Simulation summary

Ba<sub>4</sub>NiO<sub>6</sub> [R-3c]; DFT-r2SCAN; lattice parameter a: 10.08 angstrom; unit-cell parameter c: 12.66 angstrom
cesium tetrachloroplatinate [P4/mmm], neutral missing Cl atom (VCl), relative to the pure elements, supercell of 28 atoms; MS-B86bl (remark: doubtful: it includes the strain energy of another functional's geometry); defect formation enthalpy ΔH<sub>f</sub>: 2.67 eV
LaMn<sub>2</sub>BSi<sub>2</sub> [P4/mmm]; DFT-HSE06; density of states within about 0.4 eV of the Fermi energy: 0.229 states/eV per atom; near-E<sub>F</sub> spin polarization: 44.31 %; maximum site-projected spin moment: 1.431 μB
GeTiSe3 [R-3]; r2SCAN+rVV10; density of states within about 0.2 eV of the Fermi energy: 0.518 states/eV per atom; near-E<sub>F</sub> spin polarization: 65.43 %; maximum site-projected spin moment: 0.274 μB